{"formula": "the reaction Mo((CH3)3CN)2(N(CH3)2)2(g) + 3 H2(g) → Mo(s) + 4 HCN(g) + 8 CH4(g)", "xc": "r2SCAN+rVV10//rev-vdW-DF2", "remark": "this method missed its lab check, putting depositions too far uphill", "reaction energy (electronic) [eV]": 2.34, "Gibbs reaction energy at 200 °C, all gases at 1 bar each [eV]": -3.86, "Gibbs reaction energy at 300 °C, all gases at 1 bar each [eV]": -5.07, "Gibbs reaction energy at 400 °C, all gases at 1 bar each [eV]": -6.27}
{"formula": "amorphous Ga2O3", "case": "O atom (bonded to 3 Ga at 1.85 to 1.92 Å) (the higher in coupling of 2 such), defect-free, quenched sample 2", "xc": "r2SCAN with semicore states", "remark": "such values missed their lab check; a learned potential made the glass", "¹⁷O QCC (C_Q) [MHz]": 7.05}
{"formula": "the gas-phase oxidative addition CoCp(CO) + SiH2Cl2 → Co(SiH2Cl)CpCl(CO)", "xc": "collision-limit rate theory on PW6B95-D3(BJ)//ωB97X-D3(BJ)", "remark": "the same calculation in ωB97M-V missed its lab check on rates; no saddle was found, and the real rate may be far lower; needs a change of spin, so may be far slower; may be far slower at low pressure", "log₁₀ k_∞ at 100 °C (upper limit, singlet PES, k_∞ in cm³ molec⁻¹ s⁻¹)": -12.0, "log₁₀ k_∞ at 200 °C (upper limit, singlet PES, k_∞ in cm³ molec⁻¹ s⁻¹)": -12.8, "log₁₀ k_∞ at 300 °C (upper limit, singlet PES, k_∞ in cm³ molec⁻¹ s⁻¹)": -13.2, "log₁₀ k_∞ at 400 °C (upper limit, singlet PES, k_∞ in cm³ molec⁻¹ s⁻¹)": -13.6}
{"formula": "first transition state in the aqueous oxidation of the Si-Ge bond of SiH2(GeH3)-GeH3 (a cluster model of SiGe) by H2O2 with NH3", "case": "3 further explicit waters, etchant at 1 mol/L, its parts already together, multistep oxidation; at this point: Si-O forms", "xc": "ωB97M-V/SMD//B3LYP-D4", "Wiberg bond order (WBO) of the silicon–germanium bond to the leaving group": 0.97, "IAO atomic charge at the Si centre [e]": 0.36, "IAO partial charge of the leaving germanium atom [e]": 0.21, "Si-O Wiberg bond order (forming bond)": 0.15}
{"formula": "RuO4 on the clean, siloxane-closed (0001) surface of α-quartz SiO2", "case": "coverage 0.70 per nm², intact", "xc": "r2SCAN+rVV10", "adsorption-induced deformation energy of the surface [eV]": 0.00, "E_def(adsorbate) [eV]": 0.00, "adsorbate-surface interaction energy relative to the deformed fragments [eV]": -0.35, "nonlocal vdW term of the adsorption energy [eV]": -0.21, "change in zero-point energy upon adsorption [eV]": 0.01, "highest harmonic wavenumber of the adsorbate [cm-1]": 986}
{"formula": "electron-induced loss of a singly charged oxygen cation from gas-phase RuOBr leaving neutral RuBr and 2 free electrons", "xc": "ωB97M-V//ωB97X-D3(BJ)", "remark": "not checked against measurements; a ground state's spin is unsure", "thermodynamic threshold (T = 0 K) [eV]": 18.10}
{"formula": "pseudomorphic W on Pt(100)", "xc": "rev-vdW-DF2", "remark": "the same calculation in r2SCAN+rVV10 missed its lab check on wetting", "ΔE_f (ML 1) per atom vs. unstrained bulk metal, negative for wetting [eV]": 0.66, "formation energy per atom of monolayer 2 relative to the unstrained bulk metal [eV]": -0.01, "formation energy per atom of monolayer 3 relative to the unstrained bulk metal [eV]": 0.52, "Δγ for the first monolayer, bulk-metal reference [J/m2]": 1.35, "E_b(1 ML) = (E_slab + N E_atom − E_ML/slab)/N [eV]": 8.07, "energy per atom to bury the first monolayer beneath the top substrate layer [eV]": -1.77}
{"formula": "ZnO in the B4 (wurtzite) structure", "case": "(0001) film at +1% biaxial strain", "xc": "r2SCAN+rVV10", "remark": "not checked against measurements", "static dielectric tensor component ε_11 = ε_22 at constant strain (3 ∥ c)": 8.90, "static k value along c at fixed strain": 9.77}